* hexagonal Rh2Ge3 (P63/mmc, no. 194): r2SCAN total magnetic moment per atom 0.00 μ_B/atom
* monoclinic CrAgF4 (P21/c, no. 14): HSE06 calculated band gap E_g 4.07 eV
* La5GeTe4 (I4/m): r²SCAN+rVV10 elongation of the equilibrium morphology 1, Wulff shape flatness 1.024, fractional area of the dominant set of symmetry-equivalent faces on the Wulff polyhedron 50 %, area-weighted mean surface energy from the Wulff construction 0.66 J/m2, 5 nm particle formation energy -1.538 eV/atom, equilibrium crystal shape (ECS) sphericity Ψ 0.84
* cubic Cu63Cr (Fm-3m, no. 225): revTPSS (remark: the magnetic order is undecided) maximum magnetic moment on an individual atom 3.01 μ_B, spontaneous magnetization 0.07 T, Fermi-level spin polarization magnitude 6 %